Computed values

Within DFT (LDA), Ni3PtSi4 (R3) (at 12 GPa) is found to have an electronic DOS in a window of about ±0.2 eV centered on the Fermi energy of 0.341 states/eV per atom. Within DFT-PBEsol, GeSi2Sn (R3m) (-1% uniaxial strain along [11-20]) is found to have a volume of 24.3 Å³ per atom. Within SevenNet-l3i5 (machine-learned potential), Ba3TaHf2O9 (P4/mmm) is found to have a minimum optical phonon frequency ω_min at the Γ point (imaginary modes negative) of 66.00 cm^-1. Within rigid-ion Morse (force field), orthorhombic tridymite (SiO2) (C2221) (-4.5% uniaxial strain along [010]) (remark: doubtful: it relaxed to a cell whose proportions differ from the given one's by over 8%) is found to have an energy difference ΔE with respect to the unstrained lattice of 7.426 meV atom⁻¹ and a uniaxial tensile stress (negative in compression) of -3.204 GPa. Within DFT-PBE, HfO6Si2 (C222) (at 4 GPa) is found to have a unit-cell edge length a of 5.150 Å, a lattice constant b of 9.715 Å, a cell parameter along the c axis of 5.964 Å, a volumetric mass density of 3.680 g cm⁻³, a mean nearest-neighbor separation of 1.650 Å and a minimum distance from Si to its nearest neighbors of 1.612 Å. Measurements on unstrained SiC (alpha, wurtzite, P63mc) find an electron mass of 0.6 m_e (300 K). Within DFT-PBEsol, 24R-SiC (R3m) (-1.5% biaxial strain in the (0001) plane) is found to have an average electron effective mass of 0.48 mₑ. HfO4Sn (P-4m2) was studied in DFT-HSE06, where its calculated energy band gap equals 3.31 eV. Within DFT-PBE, Si2N2O (Cmc21) (+2.4% biaxial strain in the (001) plane) is found to have an energy difference ΔE with respect to the unstrained lattice of 14.47 meV atom⁻¹ and a mean in-plane stress σ∥ (positive = tensile) of 8.261 GPa. Within DFT-PBEsol, ZrSiC2 (P63mc) is found to have a hole effective mass mh* harmonically averaged over directions of 0.201 mₑ. Within SevenNet-0+D3(BJ) (machine-learned potential), O6Sc2SiZn (P2_1/c) (remark: without LO-TO splitting) is found to have a highest phonon wavenumber at q = 0 (without LO–TO splitting) of 731 cm^-1. As5Br4Ca10Cl (R-3m) was studied in DFT-PBE, where its volume equals 28.9 Å³ per atom. A 2D form of CdO was studied in DFT-HSE06 (remark: doubtful: the step to a band edge, which was taken from another method's bands, may not hold here), where its ionization potential (IP) equals 5.27 eV. Within DFT-PBEsol, NbNi6V (C2/m) (+1% uniaxial strain along [001]) is found to have a volume of 11.4 Å³ per atom. Within PBE+D3(BJ), Li3N-type NNa3 (+1.12% shear strain between [0001] and [1-100]) is found to have an energy difference ΔE with respect to the unstrained lattice of 0.073 meV atom⁻¹ and a shear stress of 0.103 GPa. Within DFT-PBE, BGaSb2 (C2/m) is found to have an E_form of 0.50 eV atom⁻¹. Within PET-MAD-S 1.6 (machine-learned potential), Li2NbO6Ta (R-3) is found to have a volume of 10.6 Å³ per atom.